When the gas-phase dissociative electron attachment e⁻ + Zr(SMe)4 → Zr(SMe)3⁻ + SMe is calculated with ωB97M-V//ωB97X-D3(BJ) (remark: not checked against measurements), the 0 K thermochemical threshold energy is 2.64 eV.
When zinc-blende SiC (3C, F-43m) containing 4.5×10²⁰ Al atoms/cm³ in place of 0.926% of the Si atoms (non-SOC calculation, ordered array of neutral impurities, host at its undoped r2SCAN lattice constants) is calculated with LAK on r2SCAN geometries (remark: not checked against measurements), the number of free holes contributed by each dopant atom is 1.
When an O atom (bonded to 2 In and 2 Zn; to 2 In and 1 Zn without the defect; 3.33 Å from the defect) at interstitial H (charge -1; as a hydroxyl; nearest metals Zn at 2.2 Å, Zn at 2.4 Å, In at 2.6 Å, In at 2.6 Å and In at 2.7 Å) in amorphous In-Zn mixed oxide with a molar In-to-Zn ratio of 1:1 is calculated with DFT (r2SCAN) (remark: such values missed their lab check; a learned potential made the glass; metals trap two of the electrons, and in HSE06 such forms are almost never as stable as charge +1; includes a lasting rearrangement of the glass), the electric quadrupole coupling constant C_Q of the O-17 nucleus is -3.74 MHz and the EFG asymmetry parameter η is 0.18.
When the reaction Zn(N(CH3)2)(C2H5)* → Zn(C2H5)* + N(CH3)2* on Mo(110) is calculated with rev-vdW-DF2 (remark: this method puts whole depositions too far uphill), the ΔE$_r$ (each adsorbed species calculated separately) is -0.46 eV.
We ran r2SCAN+rVV10 on a free-standing cubic (P-43m) HfO$_2$(111) slab with 5 cation layers (surface oxygen replaced by fluorine (2 F per O), 2 O exchanged per side per 44 Å²) (remark: not checked against measurements; the film left that phase as it relaxed, and what it became depends on the search; the k-mesh can miss a band edge) and found that its energy from the valence band maximum to the vacuum level (average of both surfaces) is 9.41 eV, its EA (average of both surfaces) is 3.96 eV and its calculated bandgap (counting any surface states) is 5.44 eV.
We ran RPBE on a single Cu adatom on Co(0001) with Sn in a quarter of its top layer (remark: the added element's arrangement is assumed) and found that its minimum adatom–Co distance at the TS of the lowest-barrier hop is 2.31 angstrom, its height above the topmost atom of the clean surface at the saddle point of the lowest-barrier hop is 1.32 angstrom, its net atomic charge from Bader analysis at the saddle of the easiest hop is 0.02 e and its magnitude of the adatom's Hirshfeld magnetic moment (spin only) at the easiest hop's transition state is 0.04 μ_B.
We ran B2GP-PLYP-D3(BJ)//ωB97X-D3(BJ) on the gas-phase ion-pair formation e⁻ + GaMe2(NH2) → GaMe(NH2)⁺ + CH3⁻ + e⁻ (remark: not checked against measurements) and found that its 0 K thermochemical threshold energy is 9.52 eV.
When P at the Al position (PAl) in L12 scandium trialuminide is calculated with DFT (PBEsol) (remark: not checked against measurements), the Ω$_{rel}$ is -3.1 Å3, the lowest (most negative or least positive) strain derivative of the formation energy among defect orientations, (001) biaxial tension is 6 meV/%, the max. slope of formation energy vs. (001) in-plane biaxial tensile strain across orientational variants of the defect is 73 meV/%, the rate of change of the formation energy with uniaxial-stress tensile strain along [100], lowest value over orientations is -25 meV/% and the dE_f/dε for uniaxial stress ∥ [100] (ε > 0 in tension, max. over orientations) is 30 meV/%.